{"formula": "amorphous In-Zn-O with In:Zn = 1:5", "case": "In atom (bonded to 5 O; 2.44 Å from the defect) at an O vacancy (charge +2; the missing O was bonded to 2 In and 2 Zn; nearest metals Zn at 2.0 Å, In at 2.4 Å, Zn at 2.6 Å, In at 2.9 Å and Zn at 3.3 Å)", "xc": "DFT (r2SCAN)", "remark": "such values missed their lab check, which had only other elements; a learned potential made the glass; the sign means little, as η is near 1", "C_Q(¹¹⁵In) [MHz]": -277, "EFG asymmetry parameter η": 0.91}
{"formula": "scission by HF(aq) with HCl(aq) of the Si–N bond in the Si(NH2)F2-NHSiH3 cluster model of SiN_x", "case": "3 further explicit waters, etchant at 1 mol/L, its parts already together, associative path", "xc": "r²SCAN-D4/SMD//B3LYP-D4", "remark": "this method missed its lab check; the change with temperature is unreliable; probably overstates the barrier, as another protonated group would leave first; ωB97M-V's Si-N barriers are far below those from measured etch rates", "base-10 logarithm of the per-bond Eyring rate in s⁻¹ at 80 °C and a pre-associated etchant concentration of 1 mol L⁻¹": 4.8}
{"formula": "the aqueous cleavage of the Hf-O bond of HfF3-OHf(OH)3 (a cluster model of HfO2) by HF with H3O⁺", "case": "3 further explicit waters, etchant at 1 mol/L, its parts already together, a path on which the metal first binds the new group", "xc": "ωB97M-V/SMD//B3LYP-D4", "remark": "this method missed its lab check; includes the metal's uptake of water; the metal may hold too few waters; forms with a further bridge, which can be much lower, were left out", "electronic energy of the first transition state (Hf-F bond formation) relative to the separated reactants [kJ mol⁻¹]": -222.1, "ΔE_elec (separated reactants → INT, bond intact, new metal-bound group other than H2O) [kJ mol⁻¹]": -293.8, "second-step (Hf–O bond scission) transition-state electronic energy relative to the reactants at infinite separation [kJ mol⁻¹]": -246.2, "electronic energy of the product complex relative to the isolated reactants [kJ mol⁻¹]": -270.0}
{"formula": "bare β-Si3N4(0001)", "case": "reaction SiH(NMe2)3 → SiH(NMe2)2* + NMe2* (dissociative adsorption), 1.50 nm² cell", "xc": "HSE06-D3(BJ)//r²SCAN+rVV10", "remark": "r2SCAN+rVV10 missed its lab check on barriers; a higher saddle may lie on the way", "activation energy Ea measured from the adsorbed state [eV]": 1.38, "ΔE‡ relative to separated reactants [eV]": -2.92, "ΔE‡_rev [eV]": 0.04}
{"formula": "a parallel bilayer of GaSe-type AlSe on SnS2 in AbC CaaC stacking", "case": "sites lettered from the bottom, anions in capitals, strained to a common lattice", "xc": "optB86b-vdW", "remark": "not checked against measurements", "out-of-plane potential difference (top minus bottom, in vacuum) [mV]": 28.9}
{"formula": "2H-WSe2 (P63/mmc) substitutionally doped with antimony to 6.7×10²⁰ cm⁻³ (2.08% of the selenium sites)", "case": "bulk layered crystal, periodic array of neutral dopants, at the undoped r2SCAN+rVV10 lattice, no spin-orbit coupling", "xc": "LAK on r²SCAN+rVV10 geometries", "remark": "not checked against measurements", "computed EC − EV of the undoped host [eV]": 1.201}
{"formula": "Si-N bond-breaking reaction in wet etching of silicon nitride by aqueous HF plus H3O⁺ (cluster model Si(NHSiH3)2F-NHSiH3)", "case": "3 further explicit waters, etchant at 1 mol/L, its parts already together, associative path", "xc": "ωB97M-V/SMD//B3LYP-D4", "remark": "this method missed its lab check", "ΔG(IM2) relative to isolated reactants (adduct, T = 25 °C) [kJ mol⁻¹]": -25.1}
{"formula": "aqueous cleavage of the Si-O bond of Si-OH at a corner of the cage Si4O6, whose other corners bear H (a cluster model of SiO2) by F⁻", "case": "3 further explicit waters, etchant at 1 mol/L, associative path", "xc": "LC-ωPBE-D3(BJ)/SMD//B3LYP-D4", "remark": "this method missed its lab check", "ΔG of the adduct intermediate with respect to the separate reactants at 25 °C [kJ mol⁻¹]": 5.9, "G(TS2) − G(separated reactants) for Si–O bond breaking with H transfer at 25 °C [kJ mol⁻¹]": 116.3, "G(product complex) − G(separated reactants) at 25 °C [kJ mol⁻¹]": 111.6}
{"formula": "reaction TaH3Cp2(g) + 2/3 Si3H8(g) → TaSi2(s) + 2 CpH(g) + 19/6 H2(g)", "xc": "r²SCAN+rVV10//rev-vdW-DF2", "remark": "this method missed its lab check, putting depositions too far uphill", "ΔE_rxn (electronic) [eV]": -0.54, "Gibbs reaction energy at 200 °C, all gases at 1 bar each [eV]": -2.61, "Gibbs reaction energy at 300 °C, all gases at 1 bar each [eV]": -3.03, "Gibbs reaction energy at 400 °C, all gases at 1 bar each [eV]": -3.45}
{"formula": "4-layer-thick WSe2 nanosheet with AbA-CaC-BcB-CbC stacking order", "case": "sites lettered from the bottom, anions in capitals", "xc": "optB86b-vdW", "remark": "not checked against measurements; sensitive to the choice of valence shells", "Eb per interface [meV/Å²]": 25.00}
{"formula": "AlN in the P63mc structure containing 6.7×10²⁰ germanium impurities per cubic centimeter on 1.39% of the aluminum lattice positions", "case": "periodic array of neutral dopants, at the undoped r2SCAN lattice, no spin-orbit coupling", "xc": "DFT (r2SCAN)", "remark": "not checked against measurements", "computed average energy above Ev of the dopant-induced gap band in the minority-spin channel [eV]": 4.67, "computed offset from the valence band maximum to the lower edge of the minority-spin in-gap dopant band [eV]": 4.45, "computed energy from the top of the valence band to the top of the minority-spin impurity band within the bandgap [eV]": 4.73, "occupation of the minority-spin impurity band in the band gap [%]": 0.0, "proportion of the impurity-induced minority-spin gap states residing on germanium [%]": 33, "projection of the spin-down (minority) in-gap impurity band onto the atoms adjacent to Ge [%]": 45}
{"formula": "diamond cubic silicon", "case": "Au(Si)-Bi(Si) pair, charge -1, spin 1/2, about C1 symmetry, nucleus: Au with 3 Si at 2.35 to 2.38 Å and 1 Bi at 2.78 Å, part of the defect, 2.38 Å from the atom with the most spin", "xc": "PBEsol on HSE06 geometries", "Voronoi spin population of the atom [electrons]": 0.143}
{"formula": "hexagonal gallium nitride", "case": "Al(Ga)-B(Ga) pair, charge +1, Cs symmetry", "xc": "DFT (r2SCAN)", "remark": "further local modes may be missing", "average B–N bond length over 3 bonds to the defect B [Å]": 1.532, "average Al–N bond length over 4 bonds to the defect Al [Å]": 1.881, "total magnetic moment (spin contribution) [Bohr magnetons]": 1}
{"formula": "reaction NH3* + F* → NH2* + HF* on the Ir(100) surface", "xc": "harmonic transition-state theory on optB88-vdW//rev-vdW-DF2", "remark": "the same calculation in rev-vdW-DF2 missed its lab check on barriers", "log10 of the reverse rate constant in s⁻¹ at 300 °C, per site at unit coverages": 4.9}
{"formula": "rhodium silicide", "sg": "Pnma", "case": "V(Rh) migration, self-diffusion, axes b < a < c", "xc": "RPBE on r²SCAN geometries", "remark": "not checked against measurements; activation energies built on it missed their lab check", "migration energy in the (001) plane [eV]": 2.52, "Em (3D), upper bound [eV]": 3.04}
{"formula": "the reaction Ru(dmpd)2(g) + CH3OH(g) → Ru(s) + 2 Hdmpd(g) + HCHO(g)", "case": "Hdmpd: 2,4-dimethyl-1,3-pentadiene, dmpd: 2,4-dimethylpentadienyl", "xc": "optB88-vdW//rev-vdW-DF2", "remark": "this method missed its lab check, putting depositions too far uphill", "ΔE_rxn (electronic) [eV]": -0.14, "Gibbs reaction energy at 200 °C, all gases at 1 bar each [eV]": -1.40, "Gibbs reaction energy at 300 °C, all gases at 1 bar each [eV]": -1.65, "Gibbs reaction energy at 400 °C, all gases at 1 bar each [eV]": -1.89}
{"formula": "the aqueous cleavage of the Si-N bond of Si(NHSiH3)2(NH2)-NHSiH3 (a cluster model of silicon nitride) by HF with HCl", "case": "3 further explicit waters, etchant at 1 mol/L, its parts already together, associative path", "xc": "ωB97M-V/SMD//B3LYP-D4", "remark": "this method missed its lab check", "ΔEel of the Si–N bond-breaking transition state TS3 vs. separated reactants [kJ mol⁻¹]": -128.7, "electronic energy of the product complex relative to the isolated reactants [kJ mol⁻¹]": -201.2}
{"formula": "(101) surface of α-cristobalite SiO2 with 4.9 Q³ silanols/nm²", "case": "band of the antisymmetric deformation of CH3 bonded to C (2 modes per cell) at the reacting site before the step O-Ru(EtCp)* + N2H4 → O-Ru(NHNH2)* + EtCpH (earlier: Ru(EtCp)(dmpd) binds at O-H and loses dmpd as Hdmpd; dmpd = 2,4-dimethylpentadienyl), 1.6 nm² cell", "xc": "rev-vdW-DF2", "remark": "such values missed their lab check in r2SCAN+rVV10", "intensity-weighted band center in the harmonic approximation [1/cm]": 1454}
{"formula": "niobium replacing one titanium atom 4.6 Å below the C54 TiSi2(131) surface terminated by silicon and titanium", "case": "axes a < b < c", "xc": "rev-vdW-DF2", "remark": "this method missed its lab check on pure metals", "substitution energy of Nb for Ti relative to bulk Nb and bulk Ti [eV]": 0.02}
{"formula": "As-vacancy defect close to the Al2O3-on-InAs(001) interface (InAs termination: In)", "case": "2.0 Å into the InAs from interface 1, the upper cation-terminated (001) face of InAs against Al2O3, at a site bonded to 4 In", "xc": "hybrid DFT (HSE06)", "remark": "one site in one model; one charge is only metastable; a nearby site is lower; a lower state of another sort isn't counted; includes a wider rearrangement of the stack; the defect moves or rebonds away from this site; not converged with the cell's size; this method missed its lab check", "(+1/-1) charge transition level above the VBM of InAs [eV]": 1.07, "trap depth below the InAs conduction band edge, +1/-1 transition [eV]": -0.82, "(+1/-1) charge transition level above the a-Al2O3 VBM [eV]": 3.41, "energy from the +1/-1 transition level up to the amorphous Al2O3 CBM [eV]": 2.03}
{"formula": "copper", "sg": "Fm-3m", "case": "Mn-Cl pair (Mn on Cu's site and Cl on Cu's site), 108-site supercell, 3.74 Å apart, on lattice sites 3.57 Å apart, sharing 4 host neighbours", "xc": "DFT (r2SCAN)", "remark": "this method missed its lab check on indium's pairs in Cu and Ag", "E_bind (> 0 attractive, < 0 repulsive) [eV]": -0.051}
{"formula": "amorphous In-Ga oxide (In:Ga = 3:1)", "case": "In atom (bonded to 4 O; to 6 O without the defect; 2.78 Å from the defect) at an O vacancy (charge 0; the missing O was bonded to 4 In; nearest metals In at 1.7 Å, In at 2.2 Å, In at 2.4 Å, In at 2.8 Å and In at 3.3 Å)", "xc": "DFT (r2SCAN)", "remark": "not checked against measurements; a learned potential made the glass; it may ionize in a larger cell; with the core hole its sign may differ", "initial-state In 1s core-level shift (CLS) from the mean In binding energy in the defect-free film [eV]": 0.50, "initial-state In 1s core-level binding energy shift relative to the same atom in the defect-free structure [eV]": 0.10}
{"formula": "4H-silicon carbide", "case": "Al(Si)-F(i) pair, on the hexagonal site of Si, net spin 1 μB at charge -1 and 0 μB at charge -2", "xc": "hybrid DFT (HSE06)", "remark": "one charge is never the lowest (negative U); the pair isn't bound at some charges; such energies were too low in their lab check", "classical (Franck-Condon) emission energy for radiative electron capture at charge -1 [eV]": 0.94, "E_abs for hole photoemission to the valence band from q = -1 (vertical) [eV]": 2.20}
{"formula": "antimony cluster (n = 4) on a bare GaAs(110) substrate", "case": "unreacted with the surface", "xc": "HSE06+D3(BJ)//r²SCAN+rVV10", "remark": "the same calculation in r2SCAN+rVV10 missed its lab check", "energy of the heaped or upright form relative to the flat-lying form [eV]": 0.80}